DFT results

DD-PBE0 on HSE06 geometries gives a manganese substitutional on aluminum in wurtzite aluminium nitride (P63mc) (charge 0, spin 2, about C3v symmetry, nucleus: Al with 4 N at 1.89 to 1.90 Å, 4.35 Å from the atom with the most spin, mean of 3 alike) (remark: the isotropic part lacks core polarization) an a_iso(²⁷Al) of 0.04 MHz and a ²⁷Al dipolar hyperfine coupling b (A∥ = a_iso + 2b) of 0.25 MHz.